crystal	space group	case	method	remark	calculated HOMO-LUMO energy gap ΔEHL [eV]
YZn3N3	P63/mmc	Si substituting for N (6-fold site), 16.7% Si	HSE12s	-	0.000
Pb3 S4 Sn1	Amm2	neutral S antisite on the Pb site (site 1 of 2), supercell size: 24 atoms	DFT-LDA	doubtful: the moment doesn't fit the electron count, so bands are partly filled on this k-mesh	0.000
As2 Ga4 P1 Sb1	Amm2	neutral As vacancy, supercell size: 32 atoms	r2SCAN meta-GGA	-	0.000
Mg7 O8 Zn1	R3̄m	In incorporated on the Mg sublattice (site 2 of 4), 14.3% In doping	HSE06 hybrid DFT	-	0.000